DFT results

r2SCAN+rVV10 run on wurtzite Al0.75Sc0.25N:O with 6.25% anion-site substitution and 2.08% of cation sites vacant for charge compensation, single-domain (0001) epitaxial film, -2% biaxial strain, alloy modeled by one Al35Sc12N45O3 SQS (remark: this method missed its lab check) finished: effective piezoelectric coefficient d33,f of a clamped film along the film normal = 5.23 pm/V
PBEsol run on polar orthorhombic (Pca21) ZrO2 with Ga on 6.25% of the cation sites and compensating vacancies on 1.56% of the O sites, ε_biax = 0%, (001) film, one Zr30Ga2O63 SQS, monodomain, axes: 1 long, 3 along P (P = 0 in fluorite) (remark: not checked against measurements) finished: effective piezoelectric coefficient d33,f of a clamped film along the film normal = -3.32 pm/V
r2SCAN run on Sc-doped wurtzite GaN with Sc on 50% of cation sites, single-domain (0001) epitaxial film, +2% biaxial strain, alloy modeled by one Ga24Sc24N48 SQS (remark: the same calculation in r2SCAN+rVV10 missed its lab check) finished: effective piezoelectric coefficient d33,f of a clamped film along the film normal = 28.28 pm/V
PBEsol run on polar orthorhombic (Pca21) HfO2 with Sc on 6.25% of the cation sites and compensating vacancies on 1.56% of the O sites, ε_biax = -1%, (111) film, one Hf30Sc2O63 SQS, monodomain, axes: 1 long, 3 along P (P = 0 in fluorite) (remark: not checked against measurements) finished: effective piezoelectric coefficient d33,f of a clamped film along the film normal = -1.77 pm/V
PBEsol run on polar orthorhombic (Pca21) ZrO2 with Ca on 3.12% of the cation sites and compensating vacancies on 1.56% of the O sites, ε_biax = -1%, (001) film, one Zr31CaO63 SQS, monodomain, axes: 1 long, 3 along P (P = 0 in fluorite) (remark: not checked against measurements) finished: effective piezoelectric coefficient d33,f of a clamped film along the film normal = -2.89 pm/V
r2SCAN+rVV10 run on wurtzite AlN with Sc on 50% of the cation sites, (0001) film at +1% biaxial strain, one quasi-random Al24Sc24N48 cell, single domain (remark: not checked against measurements) finished: effective piezoelectric coefficient d33,f of a clamped film along the film normal = 38.12 pm/V
PBEsol run on polar orthorhombic (Pca21) ZrO2 with Ba on 3.12% of the cation sites and compensating vacancies on 1.56% of the O sites, ε_biax = -2%, (111) film, one Zr31BaO63 SQS, monodomain, axes: 1 long, 3 along P (P = 0 in fluorite) (remark: not checked against measurements) finished: effective piezoelectric coefficient d33,f of a clamped film along the film normal = -4.43 pm/V
r2SCAN+rVV10 run on Lu-doped wurtzite GaN with Lu on 33.3% of cation sites, single-domain (0001) epitaxial film, 0% biaxial strain, alloy modeled by one Ga32Lu16N48 SQS (remark: this method missed its lab check) finished: effective piezoelectric coefficient d33,f of a clamped film along the film normal = 7.79 pm/V
r2SCAN run on orthorhombic Pca2₁ ZrO2, (011)-oriented film, ε = -2% (biaxial), monodomain, x1 along the long cell axis, x3 along P referenced to fluorite (remark: not checked against measurements) finished: effective piezoelectric coefficient d33,f of a clamped film along the film normal = -1.02 pm/V
PBEsol run on Lu-doped wurtzite AlN with Lu on 33.3% of cation sites, single-domain (0001) epitaxial film, +3% biaxial strain, alloy modeled by one Al32Lu16N48 SQS (remark: the same calculation in r2SCAN+rVV10 missed its lab check) finished: effective piezoelectric coefficient d33,f of a clamped film along the film normal = 19.43 pm/V
LDA run on polar orthorhombic (Pca21) Hf0.5Zr0.5O2 with Mg on 3.12% of the cation sites and compensating vacancies on 1.56% of the O sites, ε_biax = +2%, (001) film, one Zr16Hf15MgO63 SQS, monodomain, axes: 1 long, 3 along P (P = 0 in fluorite) (remark: not checked against measurements) finished: effective piezoelectric coefficient d33,f of a clamped film along the film normal = -5.75 pm/V
r2SCAN run on wurtzite AlN with Mg on 16.7% of the cation sites and Ta on 8.33% of the cation sites, (0001) film at -3% biaxial strain, one quasi-random Al36Mg8Ta4N48 cell, single domain (remark: the same calculation in r2SCAN+rVV10 missed its lab check) finished: effective piezoelectric coefficient d33,f of a clamped film along the film normal = 2.97 pm/V
PBEsol run on polar orthorhombic (Pca21) HfO2 with uncompensated vacancies on 3.12% of the O sites, (111) film at 0% biaxial strain, Hf32O62 cell, single domain, axis 1 the long one and 3 along the polarization as counted from fluorite (remark: not checked against measurements) finished: effective piezoelectric coefficient d33,f of a clamped film along the film normal = -1.64 pm/V
LDA run on Ga-doped wurtzite Al0.67Sc0.33N with Ga on 16.7% of cation sites, single-domain (0001) epitaxial film, +2% biaxial strain, alloy modeled by one Al24Sc16Ga8N48 SQS (remark: the same calculation in r2SCAN+rVV10 missed its lab check) finished: effective piezoelectric coefficient d33,f of a clamped film along the film normal = 21.93 pm/V
LDA run on La-doped wurtzite Al0.75Sc0.25N with La on 8.33% of cation sites, single-domain (0001) epitaxial film, -3% biaxial strain, alloy modeled by one Al32Sc12La4N48 SQS (remark: the same calculation in r2SCAN+rVV10 missed its lab check) finished: effective piezoelectric coefficient d33,f of a clamped film along the film normal = 7.45 pm/V
LDA run on polar orthorhombic (Pca21) HfO2 with Y on 6.25% of the cation sites and Nb on 6.25% of the cation sites, (001) film at 0% biaxial strain, one quasi-random Hf28Y2Nb2O64 cell, single domain, axis 1 the long one and 3 along the polarization as counted from fluorite (remark: not checked against measurements) finished: effective piezoelectric coefficient d33,f of a clamped film along the film normal = -3.90 pm/V
r2SCAN run on Ti-doped polar orthorhombic HfO2 (Pca2₁) with Ti on 6.25% of cation sites, ε_biax = -3%, (111) film, one Hf30Ti2O64 SQS, monodomain, axes: 1 long, 3 along P (P = 0 in fluorite) (remark: not checked against measurements) finished: effective piezoelectric coefficient d33,f of a clamped film along the film normal = -2.81 pm/V
r2SCAN+rVV10 run on polar orthorhombic (Pca21) Hf0.5Zr0.5O2 with C on 12.5% of the cation sites, stress-free, one quasi-random Hf14Zr14C4O64 cell, single domain, axis 1 the long one and 3 along the polarization as counted from fluorite (remark: not checked against measurements; functionals disagree widely) finished: clamped-film piezoelectric coefficient d33,f along c = -1.49 pm/V
r2SCAN run on polar orthorhombic (Pca21) Hf0.5Zr0.5O2 with Y on 6.25% of the cation sites and compensating vacancies on 1.56% of the O sites, (001) film at 0% biaxial strain, one quasi-random Hf15Zr15Y2O63 cell, single domain, axis 1 the long one and 3 along the polarization as counted from fluorite (remark: not checked against measurements) finished: effective piezoelectric coefficient d33,f of a clamped film along the film normal = -3.29 pm/V
LDA run on wurtzite AlN with Mg on 16.7% of the cation sites and Si on 16.7% of the cation sites, (0001) film at -1% biaxial strain, one quasi-random Al32Mg8Si8N48 cell, single domain (remark: the same calculation in r2SCAN+rVV10 missed its lab check) finished: effective piezoelectric coefficient d33,f of a clamped film along the film normal = 3.83 pm/V
PBEsol run on In-doped wurtzite GaN with In on 33.3% of cation sites, single-domain (0001) epitaxial film, +3% biaxial strain, alloy modeled by one Ga32In16N48 SQS (remark: the same calculation in r2SCAN+rVV10 missed its lab check) finished: effective piezoelectric coefficient d33,f of a clamped film along the film normal = 5.21 pm/V
PBEsol run on Gd-doped wurtzite GaN with Gd on 16.7% of cation sites, single-domain (0001) epitaxial film, -2% biaxial strain, alloy modeled by one Ga40Gd8N48 SQS (remark: the same calculation in r2SCAN+rVV10 missed its lab check) finished: effective piezoelectric coefficient d33,f of a clamped film along the film normal = 2.42 pm/V
r2SCAN run on Sc-doped wurtzite AlN with Sc on 41.7% of cation sites, single-domain (0001) epitaxial film, 0% biaxial strain, alloy modeled by one Al28Sc20N48 SQS (remark: not checked against measurements; functionals disagree widely) finished: effective piezoelectric coefficient d33,f of a clamped film along the film normal = 15.36 pm/V
LDA run on polar orthorhombic (space group No. 29) HfO2 co-substituted with Al (6.25% of cation sites) and Ti (3.12% of cation sites) plus compensating O-site vacancies (1.56% of O sites), zero external stress, one Hf29Al2TiO63 SQS supercell, one domain, index 1 for the long axis and 3 for the polar axis, pointing along P relative to fluorite (remark: not checked against measurements) finished: clamped-film piezoelectric coefficient d33,f along c = -3.73 pm/V